Computed values

- thermal atomic layer deposition of molybdenum on Mo(110) from sequential pulses of bis(toluene)molybdenum and (CH3)3CNH2, doses: 10 Pa for 2 s then 100 Pa for 10 s, with 5 s purges: a mean-field microkinetic model on r²SCAN+rVV10//rev-vdW-DF2 (worse than guessing on published processes) (remark: this model missed its lab check; the model has no sink for the precursor's carbon, so any that stays limits growth; no growth of Mo, with solid MoC favoured; that may be false, as this functional puts deposition too far uphill; the lack of growth may be false, as a ligand can't leave in the model) net Mo growth per cycle (100 °C) 0.00 atoms/nm²